DFT results

tetragonal rubidium cobalt fluoride (RbCoF₄) in P4/mmm, #123 | HSE | calculated band gap 4.36 eV